Task: estimate the GGA-PBEsol result for Ag3Cu3Sn2 (Amm2, orthorhombic).
Answer: a-axis lattice constant 4.456 angstrom, cell parameter along the b axis 5.787 angstrom, unit cell dimension c 10.05 angstrom, mass per unit volume 9.635 g cm⁻³, avg. NN distance rNN 2.716 angstrom and d_min(Ag–first shell) 2.732 angstrom

Q: What does GGA-PBEsol give for ordered In0.5Al0.5Sb (R3m, rhombohedral) (-3% [0001] uniaxial strain)?
A: The hole eff. mass (directional harmonic avg.) is 0.270 m0.

Q: What does PET-OMat-S (machine-learned potential) give for layered hexagonal AlN (initial symmetry P63/mmc)?
A: The enthalpy of formation is -1.35 eV/atom.
Measurements on AlN (hexagonal, P63mc) find a formation enthalpy of -318 kJ/mol, or -1.65 eV/atom (298.15 K).

Task: estimate the rev-vdW-DF2 result for MnPtGe (P42/mmc, tetragonal).
Answer: enthalpy of formation -0.14 eV/atom

Task: estimate the GGA-PBEsol result for HfSnS4 (Pc, monoclinic).
Answer: hole eff. mass (directional harmonic avg.) 0.520 m0

Q: What does TPSS give for CrMoN2 (P3m1, trigonal) (-2% [1-100] uniaxial strain)?
A: The computed band gap is 0.00 eV.

Task: estimate the MACE-MPA-0 (machine-learned potential) result for rutile-type SiO2.
Answer: ΔE relative to P6322 202.5 meV per atom

Task: estimate the GLLB-SC result for Cs2PbSe3 (C2/m, monoclinic) (P = 3 GPa).
Answer: CBM effective mass 0.63 m0